Relaxed structures from a DFT study of C on O's site next to Sr on Hf's site in HfO2 (Pca21); at a 4-fold site of O

They can include metastable forms, forms that only their symmetry keeps from distorting, and reference structures, such as a clean host or a free molecule. Many lattices were held, and may come from another functional. Learned potentials proposed many of the starting structures, and made any amorphous part.

A supercell with the defect (1 C, 31 Hf, 63 O and 1 Sr atoms, charge -2), relaxed in r2SCAN:
96
Lattice="10.4922 0 0 0 5.0301 10.1176 5.2461 -10.0602 0" pbc="T T T"
Hf 5.415 -8.882 0.048
Hf 8.055 -1.217 0.003
Hf 13.246 -6.216 0.065
Hf 5.181 -3.776 0.163
O 6.619 -0.218 1.238
O 3.998 0.213 1.25
O 9.23 0.16 1.245
O 11.84 -5.213 1.287
O 9.25 -4.809 1.251
O 1.404 -0.205 1.268
O 6.589 -5.301 1.387
O 3.941 -4.877 1.388
O 3.346 -2.206 1.747
O 11.16 -7.911 1.804
O 11.183 -2.862 1.831
O 8.556 -2.165 1.837
O 5.906 -7.983 1.93
O 8.535 -7.174 1.866
O 5.938 -2.857 1.914
O 13.736 -7.178 1.974
Hf 10.295 -6.208 2.528
Hf 7.668 -3.889 2.53
Hf 10.323 -1.171 2.531
Hf 5.054 -1.142 2.528
Hf 7.667 1.151 2.535
Hf 5.058 -6.239 2.572
Hf 12.915 -3.858 2.566
Hf 2.461 1.17 2.551
O 6.468 -5.247 3.843
O 11.695 -5.225 3.795
O 3.82 -4.849 3.833
O 9.09 -4.835 3.782
O 1.238 -0.209 3.796
O 6.461 -0.205 3.763
O 3.863 0.183 3.769
O 9.097 0.199 3.772
O 12.43 -7.9 4.34
O 9.806 -7.186 4.35
O 7.204 -2.881 4.331
O 12.406 -2.852 4.343
O 4.546 -2.168 4.322
O 9.818 -2.153 4.344
O 15.065 -7.194 4.425
O 1.96 2.138 4.389
Hf 8.053 -1.183 5.029
Hf 8.05 -6.206 5.066
Hf 13.286 -6.203 5.068
Hf 5.429 -3.857 5.061
Hf 10.671 -3.85 5.058
Hf 2.838 -1.169 5.112
Hf 5.421 1.17 5.082
Hf 10.702 1.156 5.057
O 6.781 -0.07 6.201
O 6.665 -5.338 6.342
O 11.906 -5.185 6.298
O 9.261 -4.819 6.3
O 14.542 -4.829 6.327
O 11.882 -0.227 6.338
O 9.336 0.166 6.276
O 3.925 0.347 6.272
O 6.036 -3.022 6.766
O 3.251 -2.219 6.815
O 6.008 2.264 6.796
O 11.149 -2.913 6.91
O 8.568 -2.125 6.879
O 0.685 2.125 6.912
O 3.326 2.903 6.928
O 8.584 2.983 6.922
Hf 7.816 1.179 7.439
Hf 10.332 -6.186 7.554
Hf 15.606 -6.178 7.585
Hf 12.972 -3.862 7.576
Hf 7.684 -3.841 7.555
Hf 10.351 -1.175 7.593
Hf 2.473 1.15 7.591
Sr 5.25 -1.119 7.77
O 11.755 -5.302 8.846
O 9.114 -4.779 8.847
O 9.236 0.246 8.796
O 6.502 -5.17 8.863
O 14.364 -4.818 8.865
O 11.74 -0.216 8.866
O 3.708 0.289 9.031
C 6.692 0.475 9.065
O 7.079 -2.707 9.34
O 12.395 -2.891 9.402
O 9.782 -2.146 9.43
O 1.887 2.223 9.406
O 9.789 2.89 9.428
O 4.564 2.951 9.394
O 7.218 1.91 9.532
O 4.47 -2.176 9.782
Hf 10.666 -3.868 10.084
Hf 8.054 -1.063 10.11
Hf 10.69 1.172 10.092
Hf 2.795 3.901 10.085

A supercell with the defect (1 C, 31 Hf, 63 O and 1 Sr atoms, charge -2), relaxed in HSE06:
96
Lattice="10.4922 0 0 0 5.0301 10.1176 5.2461 -10.0602 0" pbc="T T T"
Hf 8.058 -1.217 0.011
Hf 5.414 -8.876 0.056
Hf 13.248 -6.221 0.069
Hf 5.178 -3.774 0.163
O 6.633 -0.205 1.243
O 9.244 0.147 1.247
O 11.848 -5.205 1.289
O 9.257 -4.819 1.254
O 1.417 -0.196 1.275
O 4.011 0.2 1.255
O 6.598 -5.298 1.401
O 3.951 -4.885 1.39
O 3.353 -2.218 1.737
O 11.168 -7.899 1.793
O 11.191 -2.853 1.819
O 8.565 -2.177 1.823
O 5.914 -7.97 1.915
O 8.545 -7.186 1.856
O 5.947 -2.845 1.894
O 13.747 -7.188 1.96
Hf 10.292 -6.211 2.534
Hf 7.665 -3.884 2.537
Hf 10.323 -1.177 2.538
Hf 5.055 -1.146 2.536
Hf 7.665 1.158 2.544
Hf 5.06 -6.239 2.581
Hf 12.915 -3.858 2.57
Hf 2.46 1.174 2.557
O 11.681 -5.213 3.798
O 3.806 -4.859 3.836
O 9.074 -4.847 3.786
O 1.22 -0.194 3.8
O 6.443 -0.188 3.768
O 3.846 0.17 3.771
O 9.08 0.185 3.775
O 6.454 -5.233 3.854
O 12.421 -7.886 4.329
O 9.797 -7.195 4.341
O 7.192 -2.865 4.314
O 12.396 -2.842 4.329
O 4.536 -2.179 4.311
O 9.808 -2.165 4.333
O 15.057 -7.205 4.413
O 1.95 2.15 4.377
Hf 8.053 -1.187 5.037
Hf 8.048 -6.208 5.076
Hf 13.287 -6.207 5.076
Hf 5.427 -3.85 5.072
Hf 10.671 -3.847 5.065
Hf 2.835 -1.174 5.118
Hf 5.418 1.178 5.091
Hf 10.701 1.161 5.066
O 6.791 -0.059 6.201
O 11.918 -5.176 6.301
O 9.273 -4.828 6.304
O 14.557 -4.839 6.333
O 11.892 -0.22 6.342
O 9.345 0.161 6.282
O 3.929 0.339 6.274
O 6.677 -5.327 6.354
O 6.056 -3.005 6.752
O 3.261 -2.235 6.8
O 6.016 2.273 6.789
O 11.159 -2.902 6.896
O 8.581 -2.133 6.867
O 0.698 2.134 6.9
O 3.337 2.893 6.916
O 8.598 2.971 6.908
Hf 7.819 1.176 7.446
Hf 10.331 -6.19 7.561
Hf 15.608 -6.181 7.592
Hf 12.972 -3.858 7.582
Hf 7.685 -3.833 7.567
Hf 10.354 -1.178 7.601
Hf 2.477 1.152 7.595
Sr 5.256 -1.116 7.775
O 9.234 0.236 8.8
O 11.743 -5.296 8.852
O 6.491 -5.158 8.87
O 9.105 -4.79 8.853
O 14.351 -4.832 8.867
O 11.735 -0.207 8.869
O 3.703 0.282 9.036
C 6.695 0.488 9.074
O 7.073 -2.696 9.333
O 12.382 -2.881 9.388
O 9.774 -2.156 9.417
O 1.88 2.232 9.394
O 4.553 2.94 9.384
O 9.782 2.88 9.418
O 7.211 1.913 9.514
O 4.454 -2.194 9.758
Hf 10.664 -3.865 10.092
Hf 8.053 -1.06 10.116
Hf 10.691 1.174 10.096
Hf 2.794 3.896 10.095

A supercell with the defect (1 C, 31 Hf, 63 O and 1 Sr atoms, charge -2), relaxed in PBEsol:
96
Lattice="10.4922 0 0 0 5.0301 10.1176 5.2461 -10.0602 0" pbc="T T T"
Hf 5.415 -8.885 0.047
Hf 8.054 -1.224 0.002
Hf 13.244 -6.218 0.066
Hf 5.173 -3.773 0.17
O 6.615 -0.221 1.242
O 9.226 0.158 1.247
O 11.839 -5.214 1.292
O 9.25 -4.809 1.255
O 1.403 -0.207 1.272
O 3.995 0.216 1.253
O 6.586 -5.301 1.385
O 3.937 -4.879 1.395
O 3.348 -2.207 1.741
O 11.16 -7.912 1.799
O 11.184 -2.862 1.828
O 8.557 -2.166 1.835
O 5.904 -7.987 1.927
O 8.532 -7.17 1.864
O 5.939 -2.856 1.916
O 13.736 -7.178 1.972
Hf 10.293 -6.209 2.526
Hf 7.666 -3.893 2.528
Hf 10.321 -1.17 2.529
Hf 5.051 -1.139 2.525
Hf 7.665 1.148 2.531
Hf 2.46 1.169 2.549
Hf 5.056 -6.24 2.572
Hf 12.913 -3.857 2.566
O 6.47 -5.248 3.845
O 11.695 -5.227 3.799
O 3.822 -4.847 3.837
O 9.092 -4.833 3.786
O 1.241 -0.211 3.8
O 6.462 -0.207 3.769
O 3.865 0.186 3.775
O 9.098 0.202 3.776
O 12.43 -7.902 4.335
O 9.807 -7.185 4.348
O 7.205 -2.884 4.33
O 12.406 -2.853 4.343
O 4.543 -2.167 4.316
O 9.819 -2.151 4.341
O 15.066 -7.193 4.422
O 1.96 2.137 4.386
Hf 8.054 -1.183 5.027
Hf 8.052 -6.205 5.064
Hf 13.287 -6.203 5.066
Hf 5.431 -3.854 5.06
Hf 10.672 -3.851 5.056
Hf 2.842 -1.167 5.112
Hf 5.424 1.169 5.081
Hf 10.704 1.155 5.053
O 6.781 -0.072 6.206
O 6.664 -5.333 6.344
O 11.906 -5.185 6.301
O 9.26 -4.817 6.303
O 14.543 -4.827 6.332
O 11.883 -0.227 6.342
O 9.338 0.165 6.279
O 3.927 0.347 6.279
O 6.032 -3.013 6.767
O 3.257 -2.215 6.815
O 6.012 2.263 6.795
O 11.152 -2.914 6.907
O 8.57 -2.124 6.876
O 0.687 2.125 6.908
O 3.327 2.904 6.925
O 8.585 2.986 6.917
Hf 7.82 1.177 7.435
Hf 10.332 -6.184 7.549
Hf 15.604 -6.177 7.583
Hf 12.974 -3.861 7.573
Hf 7.68 -3.84 7.552
Hf 10.351 -1.177 7.592
Hf 2.472 1.15 7.589
Sr 5.254 -1.108 7.78
O 9.113 -4.778 8.849
O 9.233 0.245 8.799
O 11.753 -5.303 8.85
O 6.501 -5.17 8.866
O 14.363 -4.822 8.871
O 11.739 -0.217 8.87
O 3.706 0.288 9.038
C 6.697 0.493 9.074
O 7.077 -2.706 9.337
O 12.395 -2.892 9.397
O 9.781 -2.146 9.426
O 1.886 2.222 9.403
O 9.787 2.887 9.422
O 4.563 2.951 9.389
O 7.215 1.899 9.531
O 4.47 -2.177 9.779
Hf 10.668 -3.871 10.08
Hf 8.056 -1.064 10.105
Hf 10.692 1.17 10.09
Hf 2.797 3.902 10.081

A supercell with the defect (1 C, 31 Hf, 63 O and 1 Sr atoms, charge -2), relaxed in RPBE:
96
Lattice="10.4922 0 0 0 5.0301 10.1176 5.2461 -10.0602 0" pbc="T T T"
Hf 5.416 -8.883 0.037
Hf 13.246 -6.212 0.056
Hf 5.185 -3.784 0.154
O 9.237 -4.796 1.244
O 6.6 -0.238 1.229
O 3.981 0.232 1.242
O 9.209 0.176 1.236
O 11.826 -5.226 1.279
O 1.388 -0.218 1.257
O 6.57 -5.31 1.362
O 3.923 -4.862 1.382
O 11.143 -7.934 1.823
O 3.327 -2.182 1.769
O 8.513 -7.154 1.883
O 5.921 -2.878 1.938
O 11.166 -2.879 1.851
O 8.539 -2.148 1.854
O 5.887 -8.01 1.959
O 13.713 -7.159 1.994
Hf 10.294 -6.209 2.516
Hf 7.668 -3.895 2.517
Hf 10.321 -1.165 2.52
Hf 5.051 -1.141 2.516
Hf 7.667 1.145 2.522
Hf 2.462 1.165 2.543
Hf 5.053 -6.242 2.558
Hf 12.913 -3.856 2.562
O 6.486 -5.267 3.824
O 11.711 -5.243 3.788
O 3.839 -4.835 3.825
O 9.109 -4.819 3.774
O 1.261 -0.233 3.789
O 6.482 -0.228 3.757
O 3.883 0.199 3.767
O 9.116 0.217 3.763
O 4.563 -2.151 4.341
O 9.824 -7.17 4.364
O 15.081 -7.175 4.445
O 7.224 -2.908 4.356
O 12.426 -2.873 4.371
O 9.836 -2.134 4.361
O 1.98 2.116 4.409
O 7.203 2.136 4.361
Hf 5.434 -3.862 5.05
Hf 10.67 -3.854 5.047
Hf 8.053 -1.18 5.018
Hf 10.705 1.151 5.041
Hf 8.055 -6.205 5.051
Hf 13.286 -6.201 5.056
Hf 2.847 -1.168 5.112
Hf 5.424 1.162 5.073
O 6.763 -0.092 6.203
O 6.649 -5.348 6.322
O 11.889 -5.199 6.29
O 9.244 -4.805 6.291
O 14.523 -4.814 6.317
O 11.87 -0.237 6.329
O 9.325 0.174 6.264
O 3.924 0.353 6.274
O 5.999 -3.038 6.793
O 5.992 2.246 6.81
O 11.133 -2.932 6.932
O 3.242 -2.186 6.853
O 8.546 -2.106 6.899
O 11.158 2.111 6.928
O 3.31 2.92 6.947
O 8.558 3.009 6.95
Hf 7.81 1.179 7.423
Hf 10.333 -6.182 7.543
Hf 7.678 -3.845 7.54
Hf 15.601 -6.174 7.575
Hf 12.974 -3.86 7.564
Hf 10.347 -1.175 7.583
Hf 2.471 1.149 7.582
Sr 5.258 -1.114 7.775
O 11.771 -5.313 8.837
O 9.125 -4.763 8.836
O 9.241 0.262 8.785
O 6.514 -5.185 8.852
O 14.381 -4.794 8.861
O 11.75 -0.231 8.858
O 3.722 0.296 9.017
C 6.7 0.467 9.055
O 12.419 -2.909 9.424
O 7.089 -2.724 9.351
O 9.797 -2.128 9.448
O 1.902 2.206 9.425
O 9.804 2.909 9.445
O 4.586 2.969 9.413
O 7.228 1.891 9.548
O 4.507 -2.137 9.819
Hf 10.668 -3.87 10.073
Hf 8.049 -1.063 10.095
Hf 10.69 1.169 10.083
Hf 8.052 3.812 10.108
Hf 2.798 3.903 10.073
